Formula & Symmetry & Case & expt. & Theory & Remark & Result \\
\hline
cobalt nickel silicide Co2Ni3Si10 & R-3m, No. 166 & biaxially strained by +1.6% in the (0001) plane & - & DFT-PBE & - & computed band gap 0.00 eV \\
BaNiSe2 & R-3m & +2% biaxial strain in the (0001) plane, other dimensions held & - & DFT-PBEsol & - & mean distance to the nearest neighbour 2.798 Å; shortest distance from Ni to its first shell of neighbours 2.666 Å; longest distance from Ni to its first shell of neighbours 2.666 Å \\
rock-salt BaSe & Fm-3m & +2.4% biaxial strain in the (001) plane, other dimensions held & - & DFT-PBE & - & lowest optical phonon at the zone centre (negative if imaginary) 81.22 cm⁻¹ \\
strontium hafnium ruthenium oxide Sr2HfRuO6 & I4/m, No. 87 & - & - & HSEsol & - & largest spin moment on one atom 1.548 μB \\
chromium difluoride & P21/c, No. 14 & biaxially strained by +1.2% in the (100) plane & - & PBE+D3(BJ) & - & longest distance from F to its first shell of neighbours 1.996 Å; strain normal to the (100) plane -1.713 % \\
hexagonal WO3 & P6/mmm & - & WO3 (P21/c): smallest direct gap = 3.5 eV (direct optical gap, photoelectrochemical) & revPBE+SOC & - & computed smallest direct gap 1.296 eV \\
ordered Cd0.5Zn0.5Se0.5Te0.5 & R3m, No. 160 & - & - & DFT-PBE & - & volume 23.5 Å³/atom \\
magnesium aluminum oxide & Imma, No. 74 & - & - & HSE06@PBE & - & computed band gap 6.58 eV \\
pyrite-type iridium dioxide & - & - & - & vdW-DF-C09 & doubtful & density of states within about 0.4 eV of the Fermi level 0.607 states/eV per atom \\
yttrium scandium indium nitride YScInN3 & Cm, No. 8 & - & - & DFT-PBEsol & - & computed band gap 0.95 eV \\
palladium aluminum iodide Pd5AlI2 & - & two-dimensional structure, uniaxial ΔL/L0 = +0.75% along the in-plane direction orthogonal to a shortest lattice vector & - & DFT-PBEsol & - & computed band gap 0.00 eV \\
ZrWS3Se & P3m1, No. 156 & - & - & DFT (LDA) & doubtful: it includes the strain energy of another functional's geometry & energy of formation -1.09 eV/atom \\
cesium cadmium nickel fluoride Cs4CdNi3F12 & R-3m, No. 166 & biaxially strained by +2.4% in the (0001) plane & - & DFT-PBEsol & - & largest spin moment on one atom 1.673 μB; energy relative to the unstrained cell 4.033 meV/atom; mean in-plane stress, positive in tension 1.911 GPa \\
Na2H4NiSe2O10 & P-1, No. 2 & biaxially strained by -2% in the (100) plane & - & mBJ & - & largest spin moment on one atom 1.837 μB \\
ordered In1.5Al0.5O3 & R-3, No. 148 & ordered R3 structure with 12% unlike-atom pairs & - & DFT-r2SCAN & doubtful: it includes the strain energy of another functional's geometry & energy of formation -2.16 eV/atom \\
GeBi2Sb2Te7 & P3m1, No. 156 & (0001)-plane biaxial strain: +2%, cell clamped out of plane & - & rev-vdW-DF2 & doubtful: the gap is so narrow that the bands may be inverted & mean electron mass 0.12 m_e \\